Simulation summary

AlNiRuMg [#216], (110) facet, 4.2 Å thick film / r²SCAN+rVV10 / surface formation energy: 2.01 J/m^2
GaNi6Ta [#187], neutral O at an interstitial site (O_i), 24-atom simulation cell / r²SCAN+rVV10 / DOS within ~0.4 eV of EF: 0.541 states/eV per atom
Hf2MnRh [P4/mmm], neutral Mn-on-Rh antisite, 32-atom cell, from the pure elements / DFT (PBEsol) / defect formation energy: 1.87 eV
L12 Ni3Cr / rev-vdW-DF2 / magnetic moment: 0.53 μB per atom
NiZrSi2 [#63], (001) facet, 5.7 Å thick film / HISS / work function φ: 4.61 eV
Ca2NaKBr6 [#146] / HSE06+BSE / BSE refractive index at 589 nm: 1.896
CaLa4Au5 [P4/mmm] / mTASK / DOS within ~0.2 eV of EF: 0.606 states/eV per atom
zinc telluride [#181], Zn-site W (WZn), 1-in-12 replacement / r2SCAN meta-GGA / substitutional energy: 4.08 eV
Pt3Mo7W2 [#6], Mo-site Ti (TiMo) (site 3 of 4), 1-in-14 replacement / HSE06 hybrid DFT / substitutional energy: -0.71 eV
CrCa3N3 [#63], neutral vacant N site (VN) (site 2 of 2), 28-atom supercell, elemental reference states / r²SCAN+rVV10 (remark: doubtful: it includes the strain energy of another functional's geometry) / defect formation energy: 3.76 eV
La4As2TeS [Imma] / r2SCAN meta-GGA / DOS within ~0.4 eV of EF: 0.418 states/eV per atom
SrPo [Fm-3m], (001) surface, 6.8 Å film / r²SCAN+SOC / EA: 2.37 eV
YScGa2N4 [P2/m], neutral N-on-Sc antisite, 32-atom cell / BLYP / calculated max. energy gap near EF: 1.512 eV / calculated gap between the highest occupied and lowest unoccupied levels: 1.512 eV
MoWGe2Si2 [#38], (010) facet, 6.9 Å thick film / HISS / calculated energy gap: 0.00 eV
B1 zirconium nitride / AM05 / DOS within ~0.2 eV of EF: 0.321 states/eV per atom / ⟨vF⟩: 10.53 10⁵ m/s
Co3Ru3WTi [#99], neutral vacant Co site (VCo) (next to 4 Co, 4 Ru and 4 W), 32-atom supercell, elemental reference states / HSE06 hybrid DFT (remark: doubtful: it includes the strain energy of another functional's geometry) / defect formation energy: 1.84 eV